DFT results

compound; case; functional; remark; core-level Ge 2p binding-energy shift (relative to the same atom without the defect) [eV]; initial-state part of the Ge 2p shift (relative to the same atom without the defect) [eV]; final-state (screening) part of the Ge 2p shift (relative to the same atom without the defect) [eV]
SiO2 on Si0.75Ge0.25(001) strained to Si; "Ge atom (bonded to 3 Si at 2.36 to 2.37 Å and 1 Ge at 2.43 Å; 4.5 Å from the defect's centre; 7.7 Å into the Si0.75Ge0.25 from the other interface) at interstitial H (charge -1; 8.9 Å into the Si0.75Ge0.25 from the interface) in a stack"; PBEsol ΔSCF on HSE06 geometries; "atoms' shifts narrowly missed their lab check; one small model of the interface; the alloy is an ordered stand-in"; -0.23; -0.22; -0.01